Task: estimate the r²SCAN+rVV10 result for the band of the symmetric N-C stretch of CH3 bonded to N (mixed with the rock of CH3 bonded to N; one mode per cell) at the reacting site after the step O-H* + SiMe2(NMe2)2 → O-SiMe2(NMe2)* + HNMe2 on (101)-oriented alpha-cristobalite SiO2 with 4.9 Q3 Si-OH surface sites per nm² (supercell cross-section 1.6 nm²) (remark: not checked against measurements; the product may have lower forms).
Answer: out-of-plane IR intensity per cell 7.6 km/mol

Q: What does GGA-PBEsol give for the band of the Si-H stretch of SiH bonded to three Si (2 modes per cell) at the reacting site before the step N-H* + MoO2Cl2 → N-MoO2Cl* + HCl on NH2/H-terminated Si(100)-(2×1) (one of each per dimer, all NH2 on the same side of the dimer row) (supercell cross-section 1.2 nm²) (remark: not checked against measurements; rough, from few k-points)?
A: The sum of the two in-plane components of the infrared intensity per cell is 76 km/mol.